Calculated properties

r²SCAN+D3(BJ) gives C14N2H6TeSe (space group P1) a formation energy of 0.09 eV/atom.

rVV10 predicts that COTe (space group R3m) (+2% uniaxial strain along [11-20]) (remark: doubtful: the differences between the cells may be largely numerical noise or rounding) has a lowest optical phonon frequency at Γ (imaginary shown as negative) of 77.78 1/cm.